Computed values

cleavage of adsorbed Si3H8 to adsorbed SiH3SiHSiH3 plus adsorbed H on Ni/Si-terminated NiSi(111) precovered to 1.9 dmap per nm², 1.54 nm² cell, dmap: 1-dimethylamino-2-propoxide by harmonic transition-state theory on rev-vdW-DF2 (remark: this method missed its lab check on clean surfaces' barriers; the layer rearranges into a lower form than its reference; the layer has a lower arrangement that the search missed) => log10 of the backward rate constant in s⁻¹ (300 °C, per site at unit coverages) 3.5
cubic nickel disilicide (Fm-3m, #225), Ag impurity, rich limits set by the pure elements or spontaneous vacancies, ignoring other compounds by RPBE on r2SCAN geometries (remark: not checked against measurements) => equilibrium activation energy of diffusion as an interstitial, from its most stable site (Ni-rich) 4.77 eV, equilibrium activation energy of diffusion as an interstitial, from its most stable site (Si-rich) 4.30 eV
Si vacancy near the nitrided SiO2/4H-SiC interfaces on both polar faces, 3.2 Å into the 4H-SiC from interface 1, the Si face, (0001), of 4H-SiC against nitrided SiO2, at a site bonded to 4 C by r²SCAN (remark: one site in one model; the defect moves or rebonds away from this site; its rebonding leaves an atom further out short of a bond; the same calculation in HSE06 missed its lab check) => transition level above valence band of 4H-SiC (+2/+1) 0.64 eV
MgCl2(10-14) slab, reaction Mg* + 2 Cl* + 2 H2O(g) → Mg vacancy + Mg(OH)2(g) + 2 HCl(g) at a top Mg atom (originally bonded to 5 Cl), 1.56 nm² cell by ωB97M-V//r2SCAN+rVV10 (remark: r2SCAN+rVV10 missed its lab check on which materials etch) => overall reaction energy per atom removed 5.13 eV
glassy Ga2O3, O atom (bonded to 3 Ga; 2.86 Å from the defect) at an O vacancy holding one H (charge +1; as H on metal; the missing O was bonded to 3 Ga; nearest metals Ga at 1.6 Å, Ga at 2.8 Å, Ga at 3.0 Å, Ga at 3.1 Å and Ga at 3.3 Å) by HSE06 on r2SCAN geometries (remark: such values missed their lab check; a learned potential made the glass) => quadrupole coupling C_Q of ¹⁷O 4.86 MHz
monoclinic zirconia, point defect Mo(Zr), in its lowest form at each charge by DD-r2SCAN (remark: not checked against measurements) => lowest principal value of the elastic dipole (positive if it expands the crystal) (charge +2, Fermi level at the valence band top) -13.9 eV, middle principal value of the elastic dipole (positive if it expands the crystal) (charge +2, Fermi level at the valence band top) -6.3 eV, highest principal value of the elastic dipole (positive if it expands the crystal) (charge +2, Fermi level at the valence band top) -1.7 eV
luzonite Ga0.75Al0.25As, point defect W(Ga), an ordered alloy by HSE => distance from the W atom to its nearest neighbour, As (charge 0) 2.45 Å, displacement of the W atom from the lattice site (charge 0) 0.01 Å, distance from the W atom to its nearest neighbour, As (charge -1) 2.44 Å, displacement of the W atom from the lattice site (charge -1) 0.02 Å
dissociation CH3OH* → CH3O* + H* on the Mo(110) surface precovered with 1.1 toluene molecules per nm², 1.75 nm² cell by r2SCAN+rVV10//rev-vdW-DF2 (remark: the same calculation in rev-vdW-DF2 missed its lab check on clean surfaces' barriers) => activation barrier from the adsorbed reactant 0.24 eV, reverse activation barrier from the separately adsorbed products 1.99 eV